As measured, unstrained PbS (rocksalt, Fm-3m) has a smallest direct gap of 0.41 eV (300 K). HSE06 gives galena (PbS) (+4.5% [110]/[001] shear strain) a calculated minimum direct band gap of 0.755 eV.
rev-vdW-DF2 gives the Cr-Co-Zn compound Cr₃Co₄Zn (R3̄m) (remark: doubtful: it includes the strain energy of another functional's geometry) a formation energy from the elements of 0.12 eV/atom.